Simulation summary

TaWS₄, two-dimensional crystal, uniaxially strained in-plane by +1.5%, normal to a shortest lattice vector by PBEsol → transverse in-plane strain ε_trans -0.357 %
V₂MoReS₈, two-dimensional crystal, uniaxially strained in-plane by +1.5%, normal to a shortest lattice vector by PBE → transverse in-plane strain ε_trans -0.328 %
BiSb₃Se₂Te₄, two-dimensional crystal, uniaxial Δa/a0 = -0.5%, with a the shortest lattice vector by PBEsol → transverse in-plane strain ε_trans 0.111 %
GaAsP₂, two-dimensional crystal, uniaxial Δa/a0 = +0.75%, with a the shortest lattice vector by PBE → transverse in-plane strain ε_trans -0.176 %
Hg₆Si₂O₇, two-dimensional crystal, uniaxial Δa/a0 = -1.2%, with a the shortest lattice vector by PBE → transverse in-plane strain ε_trans 0.404 %
Mo2S3Se, sheet, -1.5% uniaxial strain along a shortest lattice vector by r2SCAN → transverse in-plane strain ε_trans 0.377 %
BiSbSeTe₂, two-dimensional crystal, uniaxially strained in-plane by +3%, normal to a shortest lattice vector by r2SCAN → transverse in-plane strain ε_trans -0.607 %
ZrSn₃S₈, two-dimensional crystal, uniaxially strained in-plane by -1.5%, normal to a shortest lattice vector by PBE → transverse in-plane strain ε_trans 0.353 %
TaWS₂Se₂, two-dimensional crystal, uniaxially strained in-plane by -0.8%, normal to a shortest lattice vector by PBEsol → transverse in-plane strain ε_trans 0.192 %
ordered Hf₀.₄Zr₀.₂Ti₀.₄S₂, two-dimensional crystal, uniaxially strained in-plane by +1%, normal to a shortest lattice vector by PBEsol → transverse in-plane strain ε_trans -0.201 %
BiTaSe4, sheet, +1% uniaxial strain in its plane, at right angles to a shortest lattice vector by PBE → transverse in-plane strain ε_trans -0.304 %
HfZrS4, sheet, +2% uniaxial strain in its plane, at right angles to a shortest lattice vector by PBE → transverse in-plane strain ε_trans -0.341 %
HfTiS2Se2, sheet, +1.5% uniaxial strain along a shortest lattice vector by r2SCAN → transverse in-plane strain ε_trans -0.313 %
ordered NbSeS₀.₅Te₀.₅, two-dimensional crystal, uniaxially strained in-plane by -1%, normal to a shortest lattice vector by PBEsol → transverse in-plane strain ε_trans 0.339 %
PdPtSe₂S₂, two-dimensional crystal, uniaxial Δa/a0 = +1.5%, with a the shortest lattice vector by PBEsol → transverse in-plane strain ε_trans -0.057 %
AgInI2, sheet, -1.6% uniaxial strain along a shortest lattice vector by PBE → transverse in-plane strain ε_trans 0.130 %
ordered YCI₀.₅Br₀.₅, two-dimensional crystal, uniaxial Δa/a0 = +1%, with a the shortest lattice vector by PBE → transverse in-plane strain ε_trans -0.110 %